According to r2SCAN, LaLuO3 (space group P3m1) (+1.5% uniaxial strain along [11-20]) has a hole mass (harmonic mean over directions) of 1.241 m_e, an energy relative to the unstrained cell of 0.024 meV/atom and a uniaxial stress, positive in tension of 0.148 GPa. According to PBEsol, Al2ScLaO6 (space group Imm2) has a volume of 10 Å³/atom. According to rVV10, PtFeMnTi (space group F-43m) ((001) biaxial strain, ε∥ = +2.25%, ε⊥ = 0) has a calculated band gap of 0.0 eV. According to r2SCAN, CdNiMg2 (space group Fm-3m) has a density of states within about 0.2 eV of the Fermi level of 0.384 states/eV per atom, a mean Fermi velocity of 8.708 10⁵ m/s, a shear modulus (Hill average) of 29.10 GPa, a Young's modulus (Hill average) of 76.99 GPa, an elastic constant C11 of 86.52 GPa and an elastic constant C12 of 65.34 GPa. According to HSE06, MgAl2SiO6 (space group R-3) has a calculated smallest direct gap of 7.883 eV and a hole mass (harmonic mean over directions) of 1.853 m_e. At the r²SCAN-L level, BaCaMnO4 (space group I4mm) (+1.5% uniaxial strain along [001], other dimensions held) shows a net magnetic moment of 0.0 μB/atom. According to PBEsol, Ni2Mg5Ba (space group Immm) has a volume of 22 Å³/atom. At the PBEsol level, CuAg2NTe4 (space group I-4) shows a volume of 24 Å³/atom.